rock-salt Al0.75Sc0.25N co-doped with 8.33 at.% Mg and 8.33 at.% Si (cation basis), stress-free, one quasi-random Al28Sc12Si4Mg4N48 cell by r2SCAN+rVV10 → effective coordination number of Al 5.8, average bond distance of Al to its bonded neighbors 2.052 Å, effective coordination number of Sc 5.9, average bond distance of Sc to its bonded neighbors 2.155 Å, effective coordination number of Mg 5.8, average bond distance of Mg to its bonded neighbors 2.146 Å
rock salt Al0.75Sc0.25N with C on 4.17% of the anion sites and O on 4.17% of the anion sites, stress-free, one quasi-random Al36Sc12C2N44O2 cell by r2SCAN+rVV10 → effective coordination number of Al 5.8, average bond distance of Al to its bonded neighbors 2.054 Å, effective coordination number of Sc 5.9, average bond distance of Sc to its bonded neighbors 2.158 Å, effective coordination number of N 5.8, average bond distance of N to its bonded neighbors 2.074 Å